Formula, Symmetry, Method, Energy of formation [eV/atom]
Rb2HgBr4, Pbam, r2SCAN+rVV10, -1.37